First-principles data

With DFT (r2SCAN), we obtain for a self-trapped hole in MgZn7Se8 in F-43m (remark: no self-trapped carrier was found) a stabilisation energy of the self-trapped state of 0.00 eV.
Calculations on the (1 0 0) face of Al4AuCa2Pd in Amm2, no. 38 (CaAu-terminated, with Al beneath) with DFT (r2SCAN) yield a work function of 2.85 eV.
Calculations on the (1 0 1) face of C2Ti2V in C2/m, no. 12 (C2Ti2V-terminated, with C2Ti2V beneath) with DFT (r2SCAN) yield an azimuthally averaged tensile surface stress of 3.0 N/m.
With hybrid DFT (HSE06), we obtain for the (0 1 0) face of La5MnO16Os3 in P-1, no. 2 (O-terminated, with O, O, La, LaOs, La, O, O, 2 O, O, 2 O and Os beneath, from the bulk band edges) an electron affinity of 2.85 eV.
With DFT (r2SCAN), we obtain for InPtTh in P-62m, no. 189 a computed band-gap energy (incl. SOC) of 0.00 eV.
With DFT (r2SCAN), we obtain for the (1 1 1) face of InOPr3 in Pm-3m, no. 221 (Pr3In-terminated, with O beneath and, on the other side, O-terminated, with Pr3In beneath) a surface energy γ̄ (mean of top and bottom surfaces) of 1.13 J/m^2 and a directionally averaged mean tensile surface stress f of 0.5 N/m.
Calculations on yttrium dissolved at low concentration in CuMnO3SSr2 in P4/nmm, no. 129 with DFT (r2SCAN) (remark: it replaces Sr) yield an enthalpy of solution at saturation of 0.20 eV and a volume change ΔV of -1.2 Å³ per solute atom.
Calculations on a S_i center in AgInS2 in R-3m, no. 166 (at the allowed chemical potentials that minimize its formation energy) with r²SCAN with HSE06 band edges (remark: further charges may be stable) yield a ΔHf (EF = E_VBM + Eg/2) of 0.82 eV.
With DD-RSH-CAM, we obtain for an Ag_Ti center in rutile (O2Ti) a charge-state transition level (+/0) referenced to the VBM of 0.73 eV, a charge-state transition level (+/0) under the CBM of 3.34 eV, a charge-state transition level (0/-) referenced to the VBM of 0.82 eV, a charge-state transition level (0/-) under the CBM of 3.25 eV, a charge-state transition level (-/2-) referenced to the VBM of 1.50 eV and a charge-state transition level (-/2-) under the CBM of 2.57 eV.
With r²SCAN with HSE06 band edges, we obtain for Ba3Bi2O16P4 in C2/c, no. 15 (remark: only lower bounds) a depth of the n-type pinning level below EC of 1.59 eV.
Calculations on the (0 0 1) face of CuAu-ordered CuInS2 (terminated by a half layer of Cu, with S beneath) with DFT (r2SCAN) yield a surface energy σ of 0.33 J/m^2.
With DFT (r2SCAN), we obtain for a random alloy of Cu3V1.5P0.5O8 in P-1 a mixing energy per atom (ΔE_mix) of 4.0 meV atom⁻¹, an interaction parameter Ω of 0.139 eV per shared site, a net spin magnetic moment per atom of 0.00 μ_B/atom, a ρ_calc of 4.48 g/cm^3 and a volume expansion relative to Vegard's rule of 0.1 %.